DFT results

DFT-r2SCAN gives In at the Ga position (InGa) in GaCu4Y (Cmmm, No. 65) (1 in 6) a D(E) averaged from about 0.4 eV below to about 0.4 eV above EF of 0.461 states/eV per atom. DFT-r2SCAN predicts that SrNi4In2 (I4/mcm) has a D(E) averaged from about 0.4 eV below to about 0.4 eV above EF of 0.868 states/eV per atom. DFT-r2SCAN gives RhAgCo6Ir4 (Fmm2, No. 42) a D(E) averaged from about 0.4 eV below to about 0.4 eV above EF of 1.059 states/eV per atom, a spin polarisation near the Fermi level of -36.61 % and a max. atomic spin moment ms of 2.022 Bohr magnetons. DFT-PBEsol predicts that a neutral P interstitial (P_i) in La4SbP2Se (P2/m, No. 10) (32-atom cell) has a D(E) averaged from about 0.4 eV below to about 0.4 eV above EF of 0.346 states/eV per atom. r²SCAN+rVV10 gives CoCaSb2 (P4/nmm, No. 129) a D(E) averaged from about 0.4 eV below to about 0.4 eV above EF of 0.536 states/eV per atom, a spin polarisation near the Fermi level of -8.69 % and a max. atomic spin moment ms of 1.039 Bohr magnetons. DFT-r2SCAN predicts that Au at the Ag position (AuAg) in Ga2AgRhLa (Cmme, No. 67) (1 in 6) has a D(E) averaged from about 0.4 eV below to about 0.4 eV above EF of 0.496 states/eV per atom. EV93 gives Al3Y2 (Cmcm, No. 63) a D(E) averaged from about 0.4 eV below to about 0.4 eV above EF of 0.645 states/eV per atom. DFT-PBEsol predicts that Cu at the Rh position (CuRh) in L12 Rh3Nb (8.33% Cu) has a D(E) averaged from about 0.4 eV below to about 0.4 eV above EF of 0.634 states/eV per atom. HSEsol gives Pb substituting for Mo in TiNbMo2 (P4/mmm) (1 in 16) a D(E) averaged from about 0.4 eV below to about 0.4 eV above EF of 0.815 states/eV per atom. DFT-HSE06 gives a neutral H interstitial (H_i) in CoSr2O2Cl2 (I4/mmm, No. 139) (35-atom cell) a D(E) averaged from about 0.4 eV below to about 0.4 eV above EF of 0.025 states/eV per atom, a spin polarisation near the Fermi level of -100 %, a total spin moment per cell of 14 Bohr magnetons and a max. atomic spin moment ms of 2.602 Bohr magnetons. r²SCAN-L predicts that neutral antisite Sc on the Ag sublattice (ScAg) in Zn2AgSc (Fm-3m, No. 225) (32-atom cell) has a D(E) averaged from about 0.4 eV below to about 0.4 eV above EF of 0.440 states/eV per atom. DFT-PBEsol predicts that CoTiGe (P31m, No. 157) has a D(E) averaged from about 0.4 eV below to about 0.4 eV above EF of 0.788 states/eV per atom, a spin polarisation near the Fermi level of 1.75 % and a max. atomic spin moment ms of 0.094 Bohr magnetons.